With r2SCAN+rVV10, we obtain for polar o-Hf₀.₅Zr₀.₅O₂ co-doped with cation-site V (12.5%) and anion-site N (6.25%) (fully relaxed, one Hf₁₄Zr₁₄V₄O₆₀N₄ SQS, lowest unconstrained polarization switching pathway found for 32 f.u.) a V‡ per cation site of 33.72 Å^3 and a theoretical energy band gap (at the transition state) of 2.24 eV.
Calculations on wurtzite AlN co-doped with Ti on 4.17% of cation sites and C on 4.17% of anion sites (stress-free, single Al₄₆Ti₂C₂N₄₆ special quasirandom structure, collective polarization reversal through the hexagonal-BN-like intermediate) with r2SCAN+rVV10 yield a V‡ per cation site of 19.85 Å^3, a (c/a)_TS of 1.307 and a theoretical energy band gap (at the transition state) of 2.38 eV.
With r2SCAN+rVV10, we obtain for Zn₀.₆₇Mg₀.₃₃O in the NaCl (B1) structure with 2.08% titanium on the metal sites and compensating metal vacancies on 2.08% of them (zero external stress, random alloy modelled by one Zn₃₀Mg₁₆TiO₄₈ SQS) a volume per cation site of 18.98 Å^3.
With r2SCAN+rVV10, we obtain for Pca2₁ HfO₂ with Gd on 6.25% and Nb on 6.25% of the cation sites (0 GPa, one Hf₂₈Gd₂Nb₂O₆₄ quasirandom supercell, spatially uniform +P to −P switching, tetragonal pathway) (remark: 4f levels left out) a V‡ per cation site of 33.55 Å^3 and a theoretical energy band gap (at the transition state) of 3.66 eV.
With r2SCAN+rVV10, we obtain for polar orthorhombic (Pca21) HfO₂ (polar-phase (111) in-plane lattice, ε∥ = +2%, this phase in its lowest-energy epitaxial orientation) a volume per cation site of 33.88 Å^3 and a σ∥ (mean in-plane stress, tensile positive) of 7.1 GPa.
Calculations on polar orthorhombic (Pca21) Hf0.5Zr0.5O2 with Ge on 6.25% of the cation sites ((111) film at +1% biaxial strain, one quasi-random Hf15Zr15Ge2O64 cell) with r2SCAN+rVV10 yield a volume per cation site of 33.76 Å^3, an average anion off-centering along the polar direction, relative to the fluorite sites of 0.228 Å and a σ∥ (mean in-plane stress, tensile positive) of 2.5 GPa.
Calculations on t-phase HfO₂ (space group P42/nmc) with 6.25 cation% Y and 6.25 cation% Ta (epitaxially strained to the (001) plane of the polar phase at 0% biaxial strain, in its own lowest-energy orientation, single Hf₂₈Y₂Ta₂O₆₄ SQS) with r2SCAN+rVV10 (remark: the tetragonal cell is distorted, and is tetragonal only on average) yield a volume per cation site of 33.44 Å^3 and a σ∥ (mean in-plane stress, tensile positive) of -0.7 GPa.
With r2SCAN+rVV10, we obtain for NaCl-type AlN with 33.3% Zn and 16.7% V substitution on the cation sublattice (zero external stress, random alloy modelled by one Al₂₄Zn₁₆V₈N₄₈ SQS) a volume per cation site of 17.98 Å^3.